DFT results

aluminum vacancy (V_Al) in the vicinity of the Al2O3/Al0.25Ga0.75N(0001) interface (4.1-Å depth in Al0.25Ga0.75N relative to interface 2, (000-1) (N-polar) Al0.25Ga0.75N face adjoining Al2O3, bonded to 4 N atoms) was studied in hybrid DFT (HSE06) (remark: one site in one model; a metastable level; the defect moves or rebonds away from this site; a broken-symmetry spin state; this method missed its lab check; includes rebonding), where its defect level above the Al0.25Ga0.75N VBM for a change of charge from +2 to +1 with atoms frozen in the initial-state geometry equals 2.81 eV, its ionic relaxation energy in charge state +1 after a vertical transition from charge state +2 equals 1.77 eV and its ΔQ between the relaxed geometries of charge states +2 and +1 equals 11.1 amu^½ Å.